Formula & Space group & Case & Method & Result \\
\hline
AuAsTe & C2/m & (100) surface, 5.7 Å film & PBEsol & γ$_{surf}$ 0.4 J m-2 \\
sodium lithium neptunium oxide (Na$_{2}$Li$_{2}$NpO$_{5}$) & Cm & (010)-oriented surface, thickness t = 6.7 Å & HSE12s & calculated band gap 3.9 eV \\